DFT results

At the transition-state theory on optB88-vdW//r²SCAN+rVV10 level, the reaction MoCl5 → MoCl4* + Cl* at a full inhibitor layer of methanesulfonic acid (bound by MeSO3H → CH3SO3* + ½ H2; 5.6 per nm²), less one molecule per cell, on clean TiN(100) (1.78 nm² slab cell, gas phase at 10 Pa) (remark: not checked against measurements; each molecule is taken to wait as the bound ion; from a constrained structure, not a true saddle; with estimated vibrations) shows a log10 of the reverse rate constant in s⁻¹ at 400 °C of 8.0.